Calculated properties

Crystal, Symmetry, Functional, Theoretical minimum direct band gap [eV]
Pb2S2Te3Zn3, "R3m, no. 160", r²SCAN, 0.671